Simulation summary

compound  symmetry  system  method  remark  result
O-site N with added F close to the a-HfO2/a-In2O3 interface  -  5.5 Å deep in a-In2O3, measured from interface 1  hybrid DFT (HSE06)  one site in one model; this method missed its lab check  isotropic N-14 hyperfine coupling constant of the atom with the largest spin density, charge state +3 50.0 MHz
Ge vacancy near the SiO2/Si0.75Ge0.25(110) interface (Si0.75Ge0.25 strained to Si)  -  Si0.75Ge0.25 side of interface 1, d = 8.7 Å, NN = 2 Ge + 2 Si  HISS  one site in one model; one charge is only metastable; the same calculation in HSE06 missed its lab check  +2/+1 trap level above the Si0.75Ge0.25 valence band edge -0.17 eV; -1/-2 trap level above the Si0.75Ge0.25 valence band edge 1.19 eV; -2/-3 trap level above the Si0.75Ge0.25 valence band edge 1.46 eV
HfO2 in the tetragonal P42/nmc phase with 6.25% strontium and 6.25% tungsten substitution on the cation sublattice  -  fully relaxed, single Hf28Sr2W2O64 SQS  DFT (PBEsol)  not checked against measurements; the tetragonal cell is distorted, and is tetragonal only on average  shortest pseudocubic lattice parameter 5.113 Å; intermediate edge length of the pseudocubic cell 5.124 Å; longest pseudocubic axis 5.144 Å
bare MgO(100) surface  -  ordered monolayer of the carboxylic acid C5H10O2 (R-COOH → RCOO* + H*, R = butyl, H* on a surface anion), areal density 4.55 nm⁻², 2-molecule supercell  BEEF-vdW on rev-vdW-DF2 geometries  not checked against measurements  reaction energy per molecule relative to the uncoated surface and gas-phase molecules (negative = favorable) -1.48 eV
gaseous PH  -  name: phosphorus monohydride  G0W0@ωB97X-D3(BJ)//ωB97X-D3(BJ)  not checked against measurements  binding energy of the occupied level numbered 1 from the HOMO, degenerate sets counted once 10.2 eV; binding energy of the occupied level numbered 2 from the HOMO, degenerate sets counted once 11.9 eV; binding energy of the occupied level numbered 3 from the HOMO, degenerate sets counted once 12.9 eV; binding energy of the occupied level numbered 4 from the HOMO, degenerate sets counted once 18.5 eV; binding energy of the occupied level numbered 5 from the HOMO, degenerate sets counted once 20.1 eV
fluorite CeO2  -  scandium on the cerium site, spin state with total moment 1 μB for defect charge 0 and 0 μB for defect charge -1  HISS + one-dimensional multiphonon theory with HSE06 coupling  the carrier changes its orbital on the way; such values missed their lab check badly, and real capture can be far faster  electron-capture cross section of the 0 charge state at 300 K, direct multiphonon process 1.2e-20 cm²
Ru  P63/mmc, No. 194  randomly placed Mg atoms on Ru sites, N_defects/N_sites = 6.2/100  DFT (PBEsol)  -  ρ_calc 11.9 g/cm3; relative volume difference from the pristine crystal with the same number of sites (uncertain by 0.5 percentage points or more) 1.2 %
Ni  Fm-3m, No. 225  tensile axis ∥ [100], all other σij = 0  DFT (PBEsol)  -  frequency of the softest non-translational phonon mode in a small supercell under 12.5% tensile strain (negative values denote imaginary modes) 2.29 THz
amorphous In-Zn-O with In:Zn = 1:5  -  Zn atom (bonded to 4 O; 3.90 Å from the defect) at an O vacancy (charge 0; the missing O was bonded to 4 Zn; nearest metals Zn at 1.7 Å, Zn at 1.8 Å, Zn at 1.9 Å, Zn at 2.1 Å and Zn at 3.2 Å)  LAK on r2SCAN geometries  such values missed their lab check; a learned potential made the glass; it may ionize in a larger cell; the sign means little, as η is near 1  ⁶⁷Zn C_Q 11.8 MHz
Rh(CH2CHCH2)(CO)2 on CO/Rh(211) at a precoverage of 7.5 CO/nm²  -  A = 1.07 nm²  optB88-vdW//rev-vdW-DF2  the same calculation in rev-vdW-DF2 missed its lab check on clean surfaces; the layer rearranges into a higher form than its reference, and a lower one may exist; it binds differently on the clean surface  ΔE_ads relative to the clean surface (positive = weaker adsorption) 1.77 eV
hydroxylated monoclinic HfO2(001), with 7.6 bridging OH per nm², then modified (OH replaced by Br: 0.9 per nm²)  -  recoil ejection of Br from the surface, kick along the outward normal to the Br atom, which has 1 Br-Hf bond to the surface and is outermost, 1.06 nm² cell at 0 K, one trajectory after a recoil of 5.766 eV  r2SCAN molecular dynamics  -  upward displacement of the Br atom at 14.8 fs 0.54 Å; upward displacement of the Br atom at 28.3 fs 1.01 Å; upward displacement of the Br atom at 43.3 fs 1.50 Å; upward displacement of the Br atom at 59.8 fs 2.01 Å; upward displacement of the Br atom at 77.8 fs 2.52 Å
pristine tungsten (110) substrate  -  Si atom (bonded to N and 3 C) of intact adsorbed trimethyl(pyrrolidino)silane, at a coverage of 0.88/nm²  r2SCAN ΔSCF on r2SCAN+rVV10 geometries  not checked against measurements  initial-state part of the Si 2p3/2 shift (relative to Si bonded to N and 3 C in gaseous SiMe3(NC4H8), after adding the adsorbate-free surface's work function) 2.20 eV
interstitial O near the a-SiO2/a-InGaZnO4 interface (model 2)  -  6.3 Å into the amorphous InGaZnO4 from interface 2, bonded to 1 Ga + 1 In + 1 Zn at charge +2, bonded to 1 Ga + 1 In + 1 Zn at charge -2  DFT (r2SCAN)  one site in one model; one charge is only metastable; the glass itself may hold the carrier; the same calculation in HSE06 missed its lab check  Et − Ev (+2/+1), a-InGaZnO4 -0.17 eV
Re5 cluster adsorbed on monolayer MoS2  -  no reaction with the surface  rev-vdW-DF2  the same calculation in r2SCAN+rVV10 missed its lab check  E_upright/heaped − E_flat -2.30 eV
short-circuited Rh(001)/KNbO3(001)/Rh(001) capacitor with a tetragonal P4mm film  -  16 cation planes thick, ending in NbO2 below and KO above, fcc Rh strained to fit the film, abrupt single-domain model, polarized toward the top interface, at the interface that the polarization points away from  r2SCAN+rVV10  not checked against measurements  distance between the film's outermost cation plane and the first electrode plane 2.13 Å; buckling of the first electrode layer 0.02 Å; areal Bader charge density of the nearer half of the electrode 0.30 e/nm²; average net Bader charge of the outermost O in the film -1.15 e; furthest extent of the film's oxygen beyond its last cation layer towards the electrode 0.06 Å
dangling bond on oxygen bridging two hafnium atoms, with hydrogen introduced, near the interface of an amorphous HfO2 film on a single layer of WS2  -  1.4 Å deep in a-HfO2, measured from interface 2  HSE06+D3(BJ)  one site in one model  total spin magnetization in charge state 0 0.00 μ_B
pristine Mo(110) slab  -  band of the antisymmetric C-H stretch of CH3 bonded to Ga and Mo (one mode per cell) at the reacting site after the step GaMe3 → GaMe2* + Me*, simulation cell of 1.1 nm²  r2SCAN+rVV10  such values missed their lab check in r2SCAN+rVV10; the product may have lower forms  harmonic frequency ω 3102 cm⁻¹; anharmonic wavenumber ν̃_anh (Morse approximation) 2971 cm⁻¹; harmonic wavenumber ν̃ of the deuterated analogue (D instead of H) 2299 cm⁻¹
gas-phase dissociation Zr(NCO)(NMe2)3⁻ → Zr(NMe2)3⁻ + NCO  -  -  ωB97M-V//ωB97X-D3(BJ)  not checked against measurements  reaction energy for dissociation at 0 K 5.42 eV
product complex of the gas-phase ligand exchange SiH(N(CH3)2)3 + Al(CH3)3 → SiH(CH3)(N(CH3)2)2 + Al(N(CH3)2)(CH3)2  -  spin-zero state  ωB97X-D3(BJ)  -  r(Si–N) of the scissile bond 3.16 Å; Si-N Mayer bond order (bond broken by the reaction) 0.05; r(Al–C) of the scissile bond 3.59 Å; Al-C Mayer bond order (bond broken by the reaction) 0.02; Si-C bond distance (bond that forms during the reaction) 1.85 Å; silicon-carbon bond order from Mayer analysis for the bond that the reaction forms 1.20
gaseous Rh(N(CH3)2)(cod)  -  cod: 1,5-cyclooctadiene  ωB97X-D3(BJ)  -  total dipole moment 1.10 D
Si  -  tellurium–germanium defect pair (Te(Si)–Ge(Si)), charge +1, spin 1/2, about C3v symmetry, nucleus: Si with 4 Si at 2.35 to 2.36 Å, 8.17 Å from the atom with the most spin, mean of 6 alike  hybrid DFT (HSE06)  probably depends on the cell's size; sensitive to the k-mesh; the isotropic part lacks core polarization  weakest principal silicon-29 hyperfine coupling -16.3 MHz; intermediate-magnitude principal value of the ²⁹Si hyperfine tensor -16.3 MHz; largest-magnitude principal value of the ²⁹Si hyperfine tensor -17.0 MHz
GaN (gallium nitride)  -  calcium–arsenic defect pair (Ca(Ga)–As(N)), charge-state-specific ground-state geometry  DFT (r2SCAN)  not checked against measurements  relaxation volume of the defect with charge +2, electron chemical potential at the VBM 25.4 Å³; defect relaxation volume in charge state +2 at EF = E_CBM 36.8 Å³; slope of defect formation energy vs. (001) biaxial tensile strain, charge state +2, Fermi level at VBM -459 meV/%; strain sensitivity of the defect formation energy under [100] uniaxial tensile stress, signed minimum over orientations (q = +2, Fermi level at VBM) -228 meV/%; max. dE_f/dε over orientations (uniaxial stress ∥ [100], tensile ε > 0, q = +2, EF = E_VBM) -41 meV/%
GaAs (gallium arsenide)  F-43m, No. 216  Bi on As's site at the Ga core of the 30° Shockley partial, Burgers vector 1/6⟨112⟩, line along ⟨110⟩, glide plane (111), core structure: glide set, with its core atoms paired along the line, one defect per 16.0 Å of line  DFT (r2SCAN)  -  shortest interatomic distance from Bi in the bulk crystal (charge state 0) 2.64 Å; Löwdin partial charge of Bi in the bulk for the 0 charge state 0.20 e; relaxation volume in the bulk, charge state 0 15.7 Å³
shorted FeCAP made of (001)-oriented Pca21 Hf0.5Zr0.5O2 and (111)-oriented, tantalum-terminated TaN electrodes  -  8 cation planes thick, ordered alloy, rock-salt TaN strained to fit the film, abrupt single-domain model, polarization counted from cubic fluorite, with 1/2 N added for each outermost cation at its top interface  spin-polarized r2SCAN+rVV10 on geometries relaxed without spin  not checked against measurements; an electrode reconstructed  energy of the up-polarized state relative to the down-polarized state 0.53 J m⁻²